Simulation summary

Crystal & Symmetry & Theory & Result \\
\hline
MgPt2Au & P2/m & r2SCAN & density 15.94 g/cm³; energy above competing phases 81 meV/atom; cohesive energy 4.60 eV/atom; states at Fermi level 0.37 per eV per atom \\
Cs3NaW2O8 & P-4 & r2SCAN & density 4.23 g/cm³; energy above competing phases 64 meV/atom; cohesive energy 5.29 eV/atom \\